{"compound": "reaction Ir(cod)(Cp)* → Ir(Cp)* + cod* on Ir(211) precovered with 7.7 O per nm²", "system": "1.82 nm² cell, cod: 1,5-cyclooctadiene", "method": "RPBE//rev-vdW-DF2", "remark": "the clean surface was searched harder than the layer; it binds differently on the clean surface; the clean surface's value is doubtful", "transition-state destabilisation relative to the clean surface, both energies referenced to the gas (positive = less stable) [eV]": -1.98}
{"compound": "Mo((CH3)3CN)2(N(CH3)2)2* dissociating to Mo(CH3C(CH2)(CH3)N)((CH3)3CN)(N(CH3)2)2* + H* on Mo(321) with θ(B) = 16.2 nm⁻²", "system": "1.67 nm² cell", "method": "rev-vdW-DF2", "remark": "this method missed its lab check on clean surfaces' barriers; the barrier may be far too high, as the path may not begin at the reactant's lowest pose; the clean surface was searched harder than the layer", "transition-state destabilisation relative to the clean surface, both energies referenced to the gas (positive = less stable) [eV]": 1.17}
{"compound": "the reaction (CH3)3CNH2* → CH3C(CH2)(CH3)NH2* + H* on Ru(0001) precovered with 1.3 dmbd per nm²", "system": "1.59 nm² cell, dmbd: 2,3-dimethylbutadiene", "method": "RPBE//rev-vdW-DF2", "remark": "the clean surface's cell may differ in width", "transition-state destabilisation relative to the clean surface, both energies referenced to the gas (positive = less stable) [eV]": 0.26}
{"compound": "the reaction NH3* → NH2* + H* on Si-terminated TaSi2(10-12) precovered with 7.9 N per nm²", "system": "1.53 nm² cell", "method": "optB88-vdW//rev-vdW-DF2", "remark": "the same calculation in rev-vdW-DF2 missed its lab check on clean surfaces' barriers; the barrier may be too high, as the path starts above the reactants' lowest state; the surface itself rearranges; the layer rearranges into a higher form than its reference, and a lower one may exist; the search may have missed a lower arrangement of the layer; may include a further rebuilding of the surface", "transition-state destabilisation relative to the clean surface, both energies referenced to the gas (positive = less stable) [eV]": -0.27}
{"compound": "the reaction Rh(acac)3* → Rh(acac)2* + acac* on Rh(211) precovered with 5.6 NH per nm²", "system": "1.78 nm² cell, acac: acetylacetonate", "method": "r2SCAN+rVV10//rev-vdW-DF2", "remark": "the same calculation in rev-vdW-DF2 missed its lab check on clean surfaces' barriers; DFT didn't follow the whole path; the slab's lower magnetic state isn't used; it binds differently on the clean surface; the clean surface's value is doubtful", "transition-state destabilisation relative to the clean surface, both energies referenced to the gas (positive = less stable) [eV]": 2.10}
{"compound": "surface reaction SiH3N(CH3)2* → SiH2N(CH3)2* + H* over NiSi(111) (Ni/Si termination) at an acac coverage of 1.9 per nm²", "system": "1.54 nm² cell, acac: acetylacetonate", "method": "rev-vdW-DF2", "remark": "this method missed its lab check on clean surfaces' barriers; the saddle has no imaginary mode on a rigid slab; it binds differently on the clean surface; the clean surface's cell may differ in width; the clean surface's value is doubtful", "transition-state destabilisation relative to the clean surface, both energies referenced to the gas (positive = less stable) [eV]": 1.00}
{"compound": "the reaction MoOCl4* → MoCl4* + O* on Si-terminated tetragonal MoSi2(112) precovered with 7.3 H per nm²", "system": "1.24 nm² cell", "method": "optB88-vdW//rev-vdW-DF2", "remark": "the same calculation in rev-vdW-DF2 missed its lab check on clean surfaces' barriers; the barrier may be too high, as the path starts above the reactants' lowest state; the surface itself rearranges; the layer rearranges into a higher form than its reference, and a lower one may exist; the clean surface's value is doubtful", "transition-state destabilisation relative to the clean surface, both energies referenced to the gas (positive = less stable) [eV]": 1.59}
{"compound": "reaction AlH3(N(CH3)3)* → AlH2(N(CH3)3)* + H* on Al-terminated Al3Ta(110) precovered with 17.2 Al per nm²", "system": "1.4 nm² cell", "method": "rev-vdW-DF2", "remark": "this method missed its lab check on clean surfaces' barriers; the clean surface's value is doubtful", "transition-state destabilisation relative to the clean surface, both energies referenced to the gas (positive = less stable) [eV]": 1.00}
{"compound": "SiHCl3* → SiHCl2* + Cl* on Si-terminated C54-TiSi2(111) with preadsorbed N(CH3)2 at 3.7 nm⁻²", "system": "1.36 nm² cell", "method": "rev-vdW-DF2", "remark": "this method missed its lab check on clean surfaces' barriers; the barrier may be too high, as the path starts above the reactants' lowest state; the surface itself rearranges; only an estimate, as no saddle converged; it binds differently on the clean surface", "transition-state destabilisation relative to the clean surface, both energies referenced to the gas (positive = less stable) [eV]": 0.47}
{"compound": "Cl loss from MoO2Cl2* to give MoO2Cl* and Cl* on the Si-terminated (110) facet of Mo3Si already carrying 5.9 I adatoms per nm²", "system": "1.35 nm² cell", "method": "r2SCAN+rVV10//rev-vdW-DF2", "remark": "the same calculation in rev-vdW-DF2 missed its lab check on clean surfaces' barriers; the barrier may be far too high, as the path may not begin at the reactant's lowest pose; the layer rearranges into a higher form than its reference, and a lower one may exist; it binds differently on the clean surface", "transition-state destabilisation relative to the clean surface, both energies referenced to the gas (positive = less stable) [eV]": 3.18}
{"compound": "SiH2I2* → SiHI2* + H* on the Ni-terminated δ-Ni2Si(100) surface (b < a < c setting) with 13.4 Si/nm² preadsorbed", "system": "1.05 nm² cell", "method": "optB88-vdW//rev-vdW-DF2", "remark": "the same calculation in rev-vdW-DF2 missed its lab check on clean surfaces' barriers; the surface itself rearranges; it binds differently on the clean surface", "transition-state destabilisation relative to the clean surface, both energies referenced to the gas (positive = less stable) [eV]": 2.08}
{"compound": "Cl loss from SiH2Cl2* to give SiH2Cl* and Cl* on the Si-terminated (111) facet of CoSi2 already carrying 5.4 Co adatoms per nm²", "system": "1.12 nm² cell", "method": "RPBE//rev-vdW-DF2", "remark": "the barrier may be far too high, as the path may not begin at the reactant's lowest pose; the program warned about an electronic state; the clean surface was searched harder than the layer; it binds differently on the clean surface", "transition-state destabilisation relative to the clean surface, both energies referenced to the gas (positive = less stable) [eV]": -0.82}